{"compound": "AgCuSc2Se4", "space_group": "I-42m", "system": "-0.75% uniaxial strain parallel to [001]", "method": "HISS+SOC", "theoretical smallest valence-to-conduction band gap at the same k-point [eV]": 2.668}
{"compound": "Mo4NbW", "space_group": "Cmmm", "method": "SevenNet-l3i5 (machine-learned potential)", "cell volume per atom [Å^3/atom]": 16.3}
{"compound": "MoNbP3V", "space_group": "R3", "method": "TM", "remark": "doubtful: it includes the strain energy of another functional's geometry", "ΔH_f [eV/atom]": -0.88}
{"compound": "CdGaSbS", "space_group": "R3m", "method": "HSE12", "theoretical smallest valence-to-conduction band gap at the same k-point [eV]": 1.191}
{"compound": "LiSe2Y", "space_group": "P-3m1", "method": "HSE06 hybrid DFT", "ΔH_f [eV/atom]": -1.90}
{"compound": "Pd3PtSr2", "space_group": "R-3m", "system": "-0.8% isotropic strain within the (10-10) plane", "method": "DFT (PBEsol)", "theoretical band gap [eV]": 0.00}
{"compound": "InGaSSe2", "space_group": "Cc", "system": "-1.5% biaxial strain in the (010) plane", "method": "r2SCAN meta-GGA", "lowest optical phonon frequency at Γ (imaginary shown as negative) [cm⁻¹]": 50.11, "mean high-frequency relative permittivity": 6.409, "zero-frequency electronic refractive index (directional average)": 2.532}
{"compound": "Co2Ge2Yb", "space_group": "I4/mmm", "method": "HSE06 hybrid DFT", "density of states within about 0.4 eV of the Fermi energy [states/eV per atom]": 0.292}